Simulation summary

Sn3Ge4C (P3m1), (11-20) slab, 10.1 Å thick film; WC; density of states within about 0.2 eV of the Fermi energy: 0.307 states/eV per atom